{"compound": "3C-gallium phosphide", "system": "S at the P position next to Mg at the Ga position, charge 0, atom: S with 3 Ga at 2.41 Å and 1 Mg at 2.47 Å, part of the defect", "method": "r²SCAN ΔSCF", "remark": "such values missed their lab check, which had only other elements; one k-point can split like atoms by about 0.3 eV", "core-level S 2p binding-energy shift (relative to S on P's site at charge +1) [eV]": -0.46, "initial-state part of the S 2p shift (relative to S on P's site at charge +1) [eV]": -0.63, "final-state (screening) part of the S 2p shift (relative to S on P's site at charge +1) [eV]": 0.17}
{"compound": "monoclinic hafnium oxide", "space_group": "No. 14", "system": "Sc at the Hf position next to S at the O position, charge +3, on the O site with 3 Hf at 2.04 to 2.14 Å, atom: S with 2 O at 1.64 to 1.65 Å, 1 Sc at 2.48 Å and 4 Hf at 2.64 to 3.14 Å, part of the defect", "method": "PBEsol ΔSCF on r²SCAN geometries", "remark": "such values missed their lab check, which had only other elements", "core-level S 2p binding-energy shift (relative to S on O's site at charge 0) [eV]": 5.21}
{"compound": "tungstenite (tungsten disulfide)", "space_group": "No. 194", "system": "W monovacancy next to Ta at the W position, 2H polytype, at the measured lattice, charge -1, atom: S with 1 W at 2.37 Å and 1 Ta at 2.40 Å, 2.4 Å from the defect", "method": "HSE06 ΔSCF on r²SCAN geometries", "remark": "such values missed their lab check, which had only other elements", "core-level S 2p binding-energy shift (relative to the perfect crystal) [eV]": -1.91}